Formula; Symmetry; System; Theory; Remark; Result
m-HfO₂; -; hydrogen at an interstitial site neighboring an oxygen interstitial, spin magnetic moments of 1 and 0 μB in charge states -2 and -3, respectively, metastable in charge state -3; DD-r²SCAN; "one charge is never the lowest (negative U); the pair isn't bound at some charges; one vibration describes it poorly; such values missed their lab check"; "HR factor, q = -2, starting at the q = -3 geometry 46; effective mode energy in charge state -2, one-dimensional -2/-3 configuration coordinate 58 meV; effective mode energy in charge state -3, one-dimensional -2/-3 configuration coordinate 36 meV"
alpha-quartz SiO₂; P3₂21; aluminum-on-silicon substitution neighboring fluorine at an interstitial site, spin magnetic moments of 0 and 1 μB in charge states 0 and -1, respectively; DFT-HSE06; "the same atoms are lower as another defect; a lower electronic state was found; one vibration describes it poorly; such values missed their lab check"; "HR factor, q = 0, starting at the q = -1 geometry 50; effective mode energy in charge state 0, one-dimensional 0/-1 configuration coordinate 53 meV; HR factor, q = -1, starting at the q = 0 geometry 97; effective mode energy in charge state -1, one-dimensional 0/-1 configuration coordinate 48 meV"
beta-Si3N4; P63/m; Al on Si's site next to Si on N's site, on the N site with 3 Si neighbours at a mean 1.74 Å, net spin 0 μB at charge 0 and 1 μB at charge -1, in a metastable form at charge 0; HISS; "a lower electronic state was found; one charge is never the lowest (negative U); the pair isn't bound at some charges; one vibration describes it poorly; such values missed their lab check"; "HR factor, q = 0, starting at the q = -1 geometry 31; effective mode energy in charge state 0, one-dimensional 0/-1 configuration coordinate 38 meV; HR factor, q = -1, starting at the q = 0 geometry 41; effective mode energy in charge state -1, one-dimensional 0/-1 configuration coordinate 31 meV; PL band width W(0 K) for electron capture by the 0 state 0.55 eV"
wurtzite ZnO; -; sulfur-on-oxygen substitution, spin magnetic moments of 0 and 1 μB in charge states +2 and +1, respectively; DFT-HSE06; "one charge is never the lowest (negative U); one vibration describes it poorly; from an extrapolated curve; such values missed their lab check"; "HR factor, q = +2, starting at the q = +1 geometry 46; HR factor, q = +1, starting at the q = +2 geometry 86"